DFT results

PBEsol ΔSCF on r2SCAN+rVV10 geometries gives a C atom (in C8H25HfN4; bonded to 3 H and N; one of 8 alike) of reacted Hf(NMe2)4 (split into C6H18HfN3 (on O) and C2H7N (with H from the slab, with no bond to the surface)) on OH/H-terminated AlN(10$\bar{1}$0) (one OH on each top-layer Al, one H on each top-layer N) (coverage 1.08 per nm²) (remark: its lab check passed, but had no case like this; the surface is metastable, as it has a lower form; other products may be lower) a C 1s BE (vs. E$_{vac}$ of the adsorbate-free surface, one-point calibration to experiment) of 289.84 eV.